| crystal | symmetry | case | method | remark | result |
|---|---|---|---|---|---|
| Sc6Mg5Hg | Cmmm, orthorhombic | - | r²SCAN+rVV10 | the magnetic order is undecided | magnetic moment 0.09 μB/atom |
| Ba6AgO2 | C2/c | - | r²SCAN+rVV10 | - | average volume per atom 44.7 Å^3/atom |
| Ba4Sn11RuO16 | P1, triclinic | (01-2) surface | DFT (r2SCAN) | - | specific surface energy 0.40 J/m^2 |
| Zr3GeTe3 | R3m, rhombohedral | - | r²SCAN+rVV10 | - | average volume per atom 25.9 Å^3/atom |